[transition-state theory on rev-vdW-DF2//r2SCAN+rVV10 (no better than guessing on published processes)] pristine Ru(0001) against a methylated amorphous SiO2 model of SiOCH bearing 2.8 Si-CH3 and 1.4 OH groups per nm², initial uptake of tricarbonyl(2,3-dimethylbutadiene)ruthenium after the inhibitor aniline (100 Pa; a layer with a one-molecule gap in each cell wherever it stays), precursor pressure of 10 Pa (remark: this method missed its lab check on sticking probabilities; first steps on ideal surfaces, not a film's selectivity; one patch of a glass that a learned potential made; the slab may have a lower form; this approach missed its lab check on selectivity; uptake on Ru(0001) may be too high; uptake on SiOCH is rough): lg of the substrate-to-substrate uptake rate ratio, Ru(0001) divided by SiOCH, T = 150 °C = 14.3